Calculated properties

We ran DD-PBE0 on HSE06 geometries on arsenic at the aluminum position (As_Al) in w-AlN (charge +1, spin 1/2, about Cs symmetry, nucleus: Al with 4 N at 1.88 to 1.90 Å, 8.01 Å from the atom with the most spin, mean of 2 alike) (remark: this charge is never the stable one) and found that its aluminum-27 nuclear quadrupole coupling eQV_zz/h is 1.76 MHz and its atomic spin population (Voronoi partitioning) is 0.002 electrons.

We ran PBEsol on HSE06 geometries on Cd on Al's site in α-Al2O3 (R-3c) (charge +1, spin 1, about C3 symmetry, nucleus: Al with 6 O at 1.82 to 1.96 Å, 1.9 Å from the atom with the most spin, mean of 3 alike) and found that its aluminum-27 nuclear quadrupole coupling eQV_zz/h is -2.65 MHz and its atomic spin population (Voronoi partitioning) is -0.003 electrons.